{"compound": "Co2RhSn3", "space_group": "Cmmm, orthorhombic", "method": "DFT-r2SCAN", "shortest Co–Sn bond length [Å]": 2.64, "shortest Rh–Sn bond length [Å]": 2.65}
{"compound": "CsPbErBr6", "space_group": "P312", "method": "r2SCAN+rVV10", "effective hole mass parallel to the ab plane [m0]": 4.8, "hole effective mass along the c axis [m0]": 11}
{"compound": "Bi2InS4F", "space_group": "C2/m", "method": "DFT-r2SCAN", "calculated lowest direct bandgap including spin-orbit interaction [eV]": 1.87}
{"compound": "Zr3ZnAl", "space_group": "Cmcm", "method": "DFT-r2SCAN", "bare conduction-electron plasma energy Ep [eV]": 2.63, "lowest unscreened intraband plasma energy over electric-field directions [eV]": 1.55, "lowest plasmon energy ħω_pl [eV]": 15.67, "fraction of incident sunlight absorbed by an opaque specimen [%]": 42, "T_vis of a 10 nm film [%]": 15, "hyperbolic bandwidth [eV]": 0.00}
{"compound": "LaRu4B4", "space_group": "P4_2/n, tetragonal", "method": "DFT-r2SCAN", "plasma frequency [eV]": 2.23, "rms Fermi velocity ⟨v_F²⟩^(1/2) [×10⁵ m/s]": 1.78, "interconnect figure of merit ρλ [×10⁻¹⁶ Ω m²]": 18.9, "lowest Drude plasma frequency [eV]": 2.06, "plasma frequency along the direction where it is highest [eV]": 2.55, "ρ × λ (best axis) [×10⁻¹⁶ Ω m²]": 14.5}
{"compound": "La2YFeBi", "space_group": "P4/mmm, tetragonal", "method": "r2SCAN+rVV10", "total magnetic moment per atom [μB per atom]": 0.0}
{"compound": "C7H9BrClNO4", "space_group": "P-1, triclinic", "method": "r2SCAN+rVV10", "number of 2p electrons per carbon atom in filled states": 2.8, "occupied C 2p band center relative to the valence band maximum [eV]": -4.44, "number of 1s electrons per hydrogen atom in filled states": 0.6, "occupied H 1s band center relative to the valence band maximum [eV]": -5.79, "number of 2p electrons per oxygen atom in filled states": 4.7, "occupied O 2p band center relative to the valence band maximum [eV]": -3.68}
{"compound": "KCaCoH6", "space_group": "F-43m, cubic", "method": "r2SCAN + SOC", "valence-band split-off energy [eV]": 0.10, "energy separation of the spin-split valence bands [meV]": 22, "SOC-induced conduction-band spin splitting [meV]": 0.00}
{"compound": "Zr2Mn3Al", "space_group": "C2/m", "method": "DFT-r2SCAN", "C11 [GPa]": 194, "C12 [GPa]": 31.9, "C13 [GPa]": 38.1, "C22 [GPa]": 181, "C23 [GPa]": 38.6, "C33 [GPa]": 214}
{"compound": "Y2Pd2Ag3", "space_group": "C2/m", "method": "DFT-r2SCAN", "ε2^inter(0.5 eV)": 50, "ε2^inter(0.75 eV)": 38, "ε2^inter(1 eV)": 30, "ε2^inter(1.25 eV)": 23, "ε2^inter(1.5 eV)": 18, "ε2^inter(2 eV)": 12}
{"compound": "Y2NiRuAl", "space_group": "Imm2, orthorhombic", "method": "DFT-r2SCAN", "optical absorption per unit volume of a small spherical particle in water between 400 and 700 nm [μm²/μm³]": 14, "optical absorption per unit volume of a small spherical particle in water between 700 and 1350 nm [μm²/μm³]": 5.6}
{"compound": "CuNi2(PO4)2", "space_group": "P2_1/c, monoclinic", "method": "r2SCAN+U shifted to the HSE06 gap", "refractive index n for 589 nm light polarised at 21° to the c axis": 1.72, "refractive index at 589 nm in a direction 15° from the a axis": 1.81, "RI at 589 nm (along b)": 1.83}